Computed values

formula & space group & system & functional & remark & result \\
\hline
BiCuO$_3$ & R$\bar{3}$c, rhombohedral & at 6 GPa & GGA-PBEsol & - & lattice constant a 5.490 Å; lattice constant c 14.26 Å; density 8.579 g/cm³; mean distance to the nearest neighbour 1.932 Å; mean distance from the Bi site to its 6 nearest neighbours 2.164 Å \\
FePd & Pm$\bar{3}$m, cubic & - & GGA-PBEsol & not the ground state & lattice constant a 2.999 Å; density 9.992 g/cm³; mean distance to the nearest neighbour 2.597 Å \\
Tl4Fe3CoO8 & P2 & - & PBE+U & - & lattice constant a 5.445 Å; lattice constant b 6.326 Å; lattice constant c 6.683 Å; β of the conventional cell 105.9 ° \\
ordered NaBiS$_{1.5}$Te$_{0.5}$ & Cm, monoclinic & - & GGA-PBE & - & lattice constant a 14.28 Å; lattice constant b 4.175 Å; lattice constant c 7.257 Å; density 5.355 g/cm³; mean distance to the nearest neighbour 2.868 Å; β of the conventional cell 99.50 ° \\